## Si (Fd-3m), interstitial Ar at the 30° Shockley partial, Burgers vector 1/6⟨112⟩, line along ⟨110⟩, glide plane (111), core structure: glide set, with its core atoms paired along the line, one defect per 15.4 Å of line
HSE06 on r²SCAN geometries results
remark: the same calculation in r2SCAN missed its lab check
dislocation binding energy for a Fermi level 0.16 eV above the valence band maximum, positive if attractive: 3.90 eV
dislocation binding energy for a Fermi level 1.11 eV above the valence band maximum, positive if attractive: 4.03 eV

## hexagonal carborundum (#186), N_Si at a 30° Si-core Shockley partial on the (0001) basal plane, 4H polytype, Burgers vector 1/3⟨1-100⟩, line along ⟨11-20⟩, glide plane (0001), core structure: glide set, with its core atoms paired along the line, one defect per 12.3 Å of line
HSE06 on r²SCAN geometries results
remark: the same calculation in r2SCAN missed its lab check in Si
dislocation binding energy with the Fermi level at the middle of the band gap, positive if attractive, defect charge +1 in the bulk and 0 at the dislocation core: 2.99 eV
dislocation binding energy of the defect with charge +1, positive if attractive: 2.88 eV
dislocation binding energy of the defect with charge 0, positive if attractive: 3.26 eV
dislocation binding energy of the defect with charge -1, positive if attractive: 3.40 eV

## GaP (F-43m), S on P's site at the P core of the 30° Shockley partial, Burgers vector 1/6⟨112⟩, line along ⟨110⟩, glide plane (111), core structure: glide set, with its core atoms paired along the line, one defect per 15.4 Å of line
DFT-r2SCAN results
remark: this method missed its lab check in Si; includes the potential of a charged line, which depends on the cell
dislocation binding energy for a Fermi level 0.29 eV above the valence band maximum, positive if attractive: -0.02 eV
dislocation binding energy for a Fermi level 1 eV above the valence band maximum, positive if attractive: 1.33 eV

## cubic indium monophosphide (#216), Cu substituting for In at an undissociated screw dislocation, Burgers vector 1/2⟨110⟩, line along ⟨110⟩, core structure: glide set, reconstructed with a double period, one defect per 16.7 Å of line
DFT-r2SCAN results
remark: this method missed its lab check in Si
dislocation binding energy with the Fermi level at the middle of the band gap, positive if attractive, defect charge -2 in the bulk and 0 at the dislocation core: 1.30 eV
dislocation binding energy of the defect with charge 0, positive if attractive: 1.62 eV
dislocation binding energy of the defect with charge -2, positive if attractive: 0.23 eV

## cubic gallium monoarsenide (#216), Sn_Ga substitutional defect at a 90° Shockley partial with As core, Burgers vector 1/6⟨112⟩, line along ⟨110⟩, glide plane (111), core structure: glide set, with the double-period reconstruction, one defect per 16.0 Å of line
DFT-r2SCAN results
remark: this method missed its lab check in Si; includes the potential of a charged line, which depends on the cell
dislocation binding energy with the Fermi level at the middle of the band gap, positive if attractive, defect charge +1 in the bulk and -1 at the dislocation core: 0.18 eV
dislocation binding energy of the defect with charge +1, positive if attractive: -0.07 eV

## Ge (Fd-3m), Au on Ge's site at the perfect screw dislocation, Burgers vector 1/2⟨110⟩, line along ⟨110⟩, core structure: glide set, reconstructed with a double period, one defect per 16.1 Å of line
DFT-r2SCAN results
remark: this method missed its lab check in Si; the clean dislocation would itself be charged
dislocation binding energy of the defect with charge -1, positive if attractive: 1.40 eV